When Au substituting for Si at the Σ5 (310)[001] symmetric tilt grain boundary in diamond-cubic Si (q = 0, 1 solute atom per 0.94 nm²) is calculated with r²SCAN (remark: not checked against measurements), the segregation energy from a substitutional site in bulk Si (negative if bound) (most stable site) is -0.65 eV.
When the aqueous oxidation of the Si-Ge bond of SiH2(GeH3)-GeH3 (a cluster model of SiGe) by H2O2 (3 further explicit waters, etchant at 1 mol/L, multistep oxidation) is calculated with ωB97M-V/SMD//B3LYP-D4 (remark: this method missed its lab check; ωB97M-V's barriers for Ge and SiGe are far above those from measured etch rates), the Gibbs energy barrier at 25 °C (largest rise from the reactants or any minimum reached first) is 129.0 kJ/mol, the log10 of the Eyring rate per bond in s⁻¹ (25 °C, 1 mol/L of etchant) is -9.8 and the log10 of the second-order Eyring rate constant per bond in L mol⁻¹ s⁻¹ (25 °C, dilute limit) is -9.8.